Computed values

With rSCAN, we obtain for WMoRh2 in Pmm2 an average DOS within approximately ±0.2 eV of the Fermi level of 0.740 states/eV per atom.

With r2SCAN, we obtain for Zr4In in I4/m a unit-cell parameter a of 7.242 Å, a unit cell dimension c of 4.343 Å, a calculated density of 6.995 g/cc, a mean distance to the closest neighbouring atom of 3.083 Å and an avg. distance from In to its 12 NNs of 3.186 Å.